Compound  Symmetry  System  Functional  Remark  Result
ScCu4In3O8  P2/m, no. 10  neutral In monovacancy (V_In) (site 2 of 3), 32-atom cell  DFT (r2SCAN)  -  total spin magnetic moment of the cell 3 μB; largest local magnetic moment (spin contribution) 0.273 μB
Nb2Mn3Ge  P63/mmc, no. 194  -  hybrid DFT (HSE06)  doubtful  enthalpy of formation 0.04 eV atom⁻¹
V2PdAgS4  P-3m1, no. 164  -  PET-OMat-S (machine-learned potential)  -  elastic modulus C44 19.50 GPa; VRH Poisson's ratio 0.324; longitudinal sound speed in the polycrystalline material 5.127 km s⁻¹; transverse wave speed cT in a polycrystalline solid 2.619 km s⁻¹; Debye characteristic temperature from elastic data 341.5 K
V2Mo5  C2/m, no. 12  -  hybrid DFT (HSE06)  -  calculated Eg 0.00 eV